DFT results

When p-type carriers in Cs2Pt3Se4 (No. 69) is calculated with HSE06 with spin–orbit coupling, the highest power factor over relaxation time (300 K) is 4.4 ×10¹⁰ W/(m K² s), the highest power factor over relaxation time (600 K) is 11 ×10¹⁰ W/(m K² s) and the highest power factor over relaxation time (900 K) is 15 ×10¹⁰ W/(m K² s).